DFT results

We ran LDA on Co2NiSe4(010) surface (#12) (t_film = 3.5 Å) and found that its electron work function is 4.91 eV.

When BiSb5Se9 (#157) is calculated with PET-MAD-S 1.6+D3(BJ) (machine-learned potential), the formation energy is -0.31 eV/atom.

When a bismuth dopant on a phosphorus site (Bi_P) (next to 3 Nb and 3 Ti) in Nb3TiC2P2 (#156) (substitution level 1/8) is calculated with optB88-vdW (remark: doubtful: it includes the strain energy of another functional's geometry), the energy of substitution is 3.35 eV.

We ran PET-OMat-S (machine-learned potential) on the (10-10) surface of Mn3Rh2Pt (P-3m1) (3.7 Å film) and found that its surface energy γ is 2.02 J/m2.

We ran PET-OMat-S+D3(BJ) (machine-learned potential) on GaBAs2 (#156) and found that its average volume per atom is 18.1 Å^3/atom.

We ran GGA-PBEsol on a rhenium dopant on a manganese site (Re_Mn) in Ru2MnNb (#123) (substitution level 1/8) and found that its energy of substitution is 0.89 eV.

When Zn3Se2Te(010) surface (#9) (t_film = 18.4 Å) is calculated with r²SCAN, the IP is 5.72 eV.

When the (010) surface of Cu2O3 (Fdd2) (11.9 Å film) is calculated with HISS, the calculated Eg (direct) is 2.165 eV.

When an antimony dopant on a tellurium site (Sb_Te) (site 1 of 6) in Sn3Ge5Se2Te6 (#8) (substitution level 1/18) is calculated with GGA-PBEsol, the energy of substitution is 0.70 eV.

We ran r²SCAN on Ti substituting for Mg in wurtzite MgTe (P63mc) (1 in 24) and found that its energy of substitution is 1.33 eV.

We ran WC on NbTa2O6 (#136) and found that its DOS within ~0.4 eV of EF is 0.302 states/eV per atom.

When a zinc dopant on a copper site (Zn_Cu) in Cu4AuEr (#216) (25% Zn substitution) is calculated with GGA-PBEsol (remark: doubtful), the DOS within ~0.4 eV of EF is 1.143 states/eV per atom.

We ran HISS on the (10-11) surface of Mg2ScPd2 (P-3m1) (12.7 Å film) (remark: doubtful: it includes the strain energy of another functional's geometry) and found that its surface energy γ is 1.06 J/m2.

When GeSi6C6Sn (Cm) is calculated with r²SCAN, the unit cell dimension a is 14.31 Å, the lattice constant b is 3.217 Å and the c lattice constant is 8.041 Å.

We ran GGA-PBEsol on Co2Ag2Cu (R3m) (remark: without LO-TO splitting) and found that its highest optical phonon frequency at Γ is 251 1/cm.

We ran r²SCAN on TiAuZn2 (Fm-3m) and found that its average volume per atom is 15.1 Å^3/atom.

We ran LDA on Pd5Se(010) surface (#12) (t_film = 10.8 Å) and found that its calculated bandgap energy is 0.00 eV.

When AlAg5(10-10) surface (#189) (t_film = 4.3 Å) is calculated with r²SCAN (remark: doubtful), the electron work function is 4.14 eV.

We ran WC on the neutral lanthanum vacancy (V_La) (site 1 of 3) in La5Ca3 (#123) (32-atom supercell, La-rich conditions) (remark: doubtful: it includes the strain energy of another functional's geometry) and found that its formation energy is 1.97 eV.

When Ca8Mg2In (Imm2) is calculated with PET-MAD-S 1.6 (machine-learned potential), the lowest ω_opt(Γ) (< 0 if imaginary) is -29.91 1/cm.

When La3Ba3AsP2Se3 (#8) is calculated with MACE-MPA-0 (machine-learned potential), the speed of sound (shear waves, polycrystal) is 2.446 km s⁻¹ and the Debye characteristic temperature from elastic data is 253.1 K.

When AuAsTe(100) surface (#12) (t_film = 11.9 Å) is calculated with v2-sregTM, the electron work function is 4.71 eV.

When the neutral nickel vacancy (V_Ni) (next to 4 Co, 5 Ge and 4 Ni) in NiCoGe (#26) (24-atom supercell, elemental reference states) is calculated with r²SCAN, the formation energy is 0.43 eV.

When SrCaSCl2 (P2/m) is calculated with PET-OMat-S+D3(BJ) (machine-learned potential), the G_VRH is 14.19 GPa, the E_Hill is 35.87 GPa, the Γ-point frequency of the computational cell's topmost phonon branch is 262.0 1/cm, the ΔE_mix vs. R-3m Ca2SCl2 and R-3m Sr2SCl2 is 7.915 meV atom⁻¹ and the ν_VRH is 0.264.

We ran GGA-PBEsol on Ga2Ni3Sc(10-10) surface (#194) (t_film = 10.5 Å) and found that its electron work function is 4.55 eV.

We ran LDA on Ga2BAs2Sb(100) surface (#44) (t_film = 7.8 Å) (remark: doubtful: it includes the strain energy of another functional's geometry) and found that its surface energy γ is 0.86 J/m2.

When ZnNi4(10-11) surface (#166) (t_film = 4.3 Å) is calculated with r²SCAN, the DOS within ~0.2 eV of EF is 0.999 states/eV per atom, the spin polarization near the Fermi level is -64.28 % and the largest atomic spin magnetic moment is 0.934 Bohr magnetons.

When MoYN3 (#15) is calculated with r²SCAN, the shortest interatomic distance is 1.758 Å.

We ran HSEsol on TaMg2N3 (#15) and found that its calculated Eg (direct) is 3.418 eV and its harmonic average of the effective mass of holes over crystal directions is 0.588 m_0.

We ran GGA-PBEsol on La4BiAsSe2 (P2/m) and found that its DOS within ~0.4 eV of EF is 0.442 states/eV per atom, its G_VRH is 36.50 GPa, its E_Hill is 92.87 GPa and its ν_VRH is 0.272.

When a selenium dopant on an astatine site (Se_At) (2-fold site) in a sheet of LaAt3 (substitution level 1/24) is calculated with SOGGA, the calculated largest spacing between adjacent energy levels near the Fermi level is 1.695 eV and the calculated occupied-unoccupied gap is 0.000 eV.

When a 2D sheet of RhAg2Br6 (#162) (1 ML) is calculated with GGA-PBEsol (remark: doubtful), the electron work function is 6.16 eV.